DFT results

Calculations on orthorhombic ordered Nb0.5Ta1.5Ru (space group #38) with r2SCAN (remark: doubtful: the cell and its end members may not have kept one structure) yield a mixing enthalpy with respect to Cmmm NbTa5 and Cmmm NbRu5 of -296.8 meV/atom.
With r2SCAN, we obtain for NbTa2Ru3 (space group Cmmm) (remark: doubtful: the cell and its end members may not have kept one structure) a mixing enthalpy with respect to Cmmm NbTa5 and Cmmm NbRu5 of -215.2 meV/atom.